{"compound": "AgCuTi", "space_group": "P6/mmm, #191", "method": "EAM (force field)", "Hill-averaged shear modulus G_H [GPa]": 19.96, "E_Hill [GPa]": 56.54, "single-crystal elastic constant C11 [GPa]": 163.9, "single-crystal elastic constant C12 [GPa]": 95.51, "single-crystal elastic constant C13 [GPa]": 69.43, "single-crystal elastic constant C33 [GPa]": 221.9}
{"compound": "Sn4Pd3Co", "space_group": "P-3m1, #164", "method": "MACE-MPA-0 (machine-learned potential)", "Hill-averaged shear modulus G_H [GPa]": 31.48, "E_Hill [GPa]": 85.20, "single-crystal elastic constant C11 [GPa]": 120.9, "single-crystal elastic constant C12 [GPa]": 89.75, "single-crystal elastic constant C13 [GPa]": 73.42, "single-crystal elastic constant C33 [GPa]": 159.3}
{"compound": "Ni3Co3Ge2Si2", "space_group": "Cm, #8", "method": "PET-OMat-S (machine-learned potential)", "Hill-averaged shear modulus G_H [GPa]": 65.62, "E_Hill [GPa]": 175.8, "ν_VRH": 0.339, "longitudinal sound velocity v_l (polycrystalline) [km s⁻¹]": 6.043, "polycrystalline transverse sound velocity [km s⁻¹]": 2.983, "Debye temperature derived from elastic moduli [K]": 429.8}
{"compound": "LiSbSe2", "space_group": "R-3m", "system": "on the lattice of InSbSe2", "method": "PET-OMat-S (machine-learned potential)", "Hill-averaged shear modulus G_H [GPa]": 7.07, "E_Hill [GPa]": 18.51, "single-crystal elastic constant C11 [GPa]": 46.07, "single-crystal elastic constant C12 [GPa]": 9.41, "single-crystal elastic constant C13 [GPa]": 1.32, "single-crystal elastic constant C33 [GPa]": 33.20}
{"compound": "Pd3GeSe5", "space_group": "R3, #146", "method": "SevenNet-0 (machine-learned potential)", "Hill-averaged shear modulus G_H [GPa]": 8.92, "E_Hill [GPa]": 25.78, "single-crystal elastic constant C11 [GPa]": 96.75, "single-crystal elastic constant C12 [GPa]": 72.81, "single-crystal elastic constant C13 [GPa]": 68.14, "single-crystal elastic constant C33 [GPa]": 85.77}
{"compound": "IrGa2Al6", "space_group": "P-62m", "method": "PET-OMat-S (machine-learned potential)", "Hill-averaged shear modulus G_H [GPa]": 30.22, "E_Hill [GPa]": 81.01, "single-crystal elastic constant C11 [GPa]": 147.1, "single-crystal elastic constant C12 [GPa]": 57.72, "single-crystal elastic constant C13 [GPa]": 63.62, "single-crystal elastic constant C33 [GPa]": 105.0}
{"compound": "AlCoRuZr", "space_group": "F-43m, #216", "method": "PET-OMat-S (machine-learned potential)", "Hill-averaged shear modulus G_H [GPa]": 87.12, "E_Hill [GPa]": 224.7, "single-crystal elastic constant C11 [GPa]": 300.9, "single-crystal elastic constant C12 [GPa]": 116.3, "single-crystal elastic constant C44 [GPa]": 83.81, "ν_VRH": 0.289}
{"compound": "BiLuO3", "space_group": "R3c, #161", "method": "r2SCAN", "Hill-averaged shear modulus G_H [GPa]": 31.11, "E_Hill [GPa]": 79.36, "single-crystal elastic constant C11 [GPa]": 131.9, "single-crystal elastic constant C12 [GPa]": 63.35, "single-crystal elastic constant C13 [GPa]": 19.92, "single-crystal elastic constant C33 [GPa]": 87.27}
{"compound": "Pb6SSe4Te", "space_group": "P3m1, #156", "method": "PET-OMat-S (machine-learned potential)", "Hill-averaged shear modulus G_H [GPa]": 22.41, "E_Hill [GPa]": 57.34, "single-crystal elastic constant C11 [GPa]": 71.42, "single-crystal elastic constant C12 [GPa]": 24.07, "single-crystal elastic constant C13 [GPa]": 34.47, "single-crystal elastic constant C33 [GPa]": 60.73}
{"compound": "Tl2CaSr2As4", "space_group": "C2/m, #12", "method": "PET-MAD-S 1.6 (machine-learned potential)", "Hill-averaged shear modulus G_H [GPa]": 17.77, "E_Hill [GPa]": 46.68, "ν_VRH": 0.313, "longitudinal sound velocity v_l (polycrystalline) [km s⁻¹]": 3.259, "polycrystalline transverse sound velocity [km s⁻¹]": 1.699, "Debye temperature derived from elastic moduli [K]": 187.1}
{"compound": "ZrMgTe2", "space_group": "P63/mmc, #194", "method": "MACE-MPA-0+D3(BJ) (machine-learned potential)", "Hill-averaged shear modulus G_H [GPa]": 43.17, "E_Hill [GPa]": 108.5, "single-crystal elastic constant C11 [GPa]": 109.3, "single-crystal elastic constant C12 [GPa]": 38.72, "single-crystal elastic constant C13 [GPa]": 59.66, "single-crystal elastic constant C33 [GPa]": 150.3}
{"compound": "Zn4S3Te", "space_group": "Pm, #6", "method": "Stillinger-Weber (force field)", "Hill-averaged shear modulus G_H [GPa]": 33.32, "E_Hill [GPa]": 88.50, "ν_VRH": 0.328, "longitudinal sound velocity v_l (polycrystalline) [km s⁻¹]": 5.352, "polycrystalline transverse sound velocity [km s⁻¹]": 2.708, "Debye temperature derived from elastic moduli [K]": 321.7}
{"compound": "AlFeLa2O6", "space_group": "C2/m, #12", "method": "MACE-MPA-0 (machine-learned potential)", "Hill-averaged shear modulus G_H [GPa]": 68.78, "E_Hill [GPa]": 180.7, "ν_VRH": 0.314, "longitudinal sound velocity v_l (polycrystalline) [km s⁻¹]": 6.296, "polycrystalline transverse sound velocity [km s⁻¹]": 3.281, "Debye temperature derived from elastic moduli [K]": 479.2}
{"compound": "ScYLi2S4", "space_group": "P2/m, #10", "system": "on the lattice of Li2YScSe4", "method": "PBEsol", "Hill-averaged shear modulus G_H [GPa]": 19.86, "E_Hill [GPa]": 48.84, "ν_VRH": 0.230, "longitudinal sound velocity v_l (polycrystalline) [km s⁻¹]": 4.564, "polycrystalline transverse sound velocity [km s⁻¹]": 2.704}
{"compound": "Pb3CdS3Se", "space_group": "R3m, #160", "method": "SevenNet-l3i5 (machine-learned potential)", "Hill-averaged shear modulus G_H [GPa]": 19.11, "E_Hill [GPa]": 51.40, "single-crystal elastic constant C11 [GPa]": 74.34, "single-crystal elastic constant C12 [GPa]": 46.97, "single-crystal elastic constant C13 [GPa]": 43.06, "single-crystal elastic constant C33 [GPa]": 81.17}
{"compound": "Sn2Pb2STe3", "space_group": "P4/mmm, #123", "method": "PBEsol", "Hill-averaged shear modulus G_H [GPa]": 28.41, "E_Hill [GPa]": 71.30, "single-crystal elastic constant C11 [GPa]": 83.78, "single-crystal elastic constant C12 [GPa]": 52.27, "single-crystal elastic constant C13 [GPa]": 6.98, "single-crystal elastic constant C33 [GPa]": 136.1}